First-principles data

Task: estimate the DFT (r2SCAN) result for Si at the (10-12)[1-210] symmetric tilt grain boundary of hcp Ru (substitutional at a Ru site 1.3 Å from the GB plane, one solute per 0.69 nm²) (remark: this method missed its lab check).
Answer: E<sub>seg</sub> relative to a substitutional site in bulk Ru (negative if bound) -0.20 eV